Computed values

Compound & Theory & Interface energy [J/m2] \\
\hline
TaPd$_{2}$/Ge(110) & DFT-r2SCAN & 0.40 \\
WSi2 on diamond(110) & DFT-r2SCAN & 5.00 \\
NbB/Si(110) & DFT-r2SCAN & 1.32 \\
Hf$_{2}$Si/Si(001), with Al segregation & DFT-r2SCAN & 1.07 \\
Ga on F-terminated diamond(110) & DFT-r2SCAN & -3.90 \\
Hf$_{2}$Si/Si(001), with Sn segregation & DFT-r2SCAN & 1.16 \\
Ta$_{2}$Si/Si(001), with Li segregation & DFT-r2SCAN & 1.28 \\
Ti$_{5}$Si$_{3}$/Si(001), with In segregation & DFT-r2SCAN & 1.05 \\
HfIr3 on CdS(0001) & DFT-r2SCAN & 1.19 \\
ErBi/AlN(10$\bar{1}$0) & DFT-r2SCAN & 1.92 \\
MgCu$_{2}$/α-Ga$_{2}$O$_{3}$(0001) & DFT-r2SCAN & -2.52 \\
OsO2 on diamond(001) & DFT-r2SCAN & 2.48 \\
PtBi$_{2}$/AlN(0001) & DFT-r2SCAN & 2.32 \\
TiNi3 on c-BN(001) & DFT-r2SCAN & 4.01 \\
HfH$_{2}$/α-Ga$_{2}$O$_{3}$(0001) & DFT-r2SCAN & -4.09 \\
NiGe/diamond(001) & DFT-r2SCAN & 3.96 \\